DFT results

180° wall with an (010) wall plane in the polar o-phase (Pca2_1) of ZrO2, with the tetragonal pattern reversed and the polar layers shifted by half a cell, strained across the polar axis by 0% along a and +3% along b | r²SCAN+rVV10 (remark: not checked against measurements; the cell's two walls differ) | DW energy 275.9 mJ/m² | rigid-wall hopping barrier for one step, O staying in its cation tetrahedron 231.7 mJ/m² | critical field for rigid domain-wall motion at 0 K with oxygen remaining in its cation tetrahedron 28 MV/cm
Pca21-HfO2 90° domain wall (head-to-tail, (011) plane), a twin that exchanges b and c, by the operation (a,c,b) | LDA on r²SCAN+rVV10 geometries (remark: not checked against measurements) | DW energy 348.1 mJ/m² | rigid-wall hopping barrier for one step, O staying in its cation tetrahedron 19.6 mJ/m²